Simulation summary

VMo₂O₆ [P4₂/mnm, #136] by SevenNet-l3i5 (machine-learned potential) (remark: doubtful: it relaxed to a cell whose proportions differ from the given one's by over 8%; without LO-TO splitting) → highest zone-center phonon 649 cm⁻¹
Au₅Pd₇ [C2/m, #12] by EAM (force field) (remark: without LO-TO splitting) → highest zone-center phonon 174 cm⁻¹
CoMoGe₄ [Pmc2₁, #26] by PET-OMat-S (machine-learned potential) (remark: without LO-TO splitting) → highest zone-center phonon 262 cm⁻¹
PtY₅Te₄ [I4/mmm, #139] by PET-OMat-S (machine-learned potential) (remark: without LO-TO splitting) → highest zone-center phonon 167 cm⁻¹
Sb5Se8 [F-43m] by DFT (PBEsol) (remark: without LO-TO splitting) → highest zone-center phonon 192 cm⁻¹
CrNbCN [R3m] by r2SCAN meta-GGA (remark: without LO-TO splitting) → highest zone-center phonon 665 cm⁻¹
In₂Ag₄Au₃ [C2/m, #12] by DFT (PBEsol) (remark: without LO-TO splitting) → highest zone-center phonon 146 cm⁻¹
VTa₂Si₂ [P4/mbm, #127] by DFT (PBEsol) (remark: without LO-TO splitting) → highest zone-center phonon 503 cm⁻¹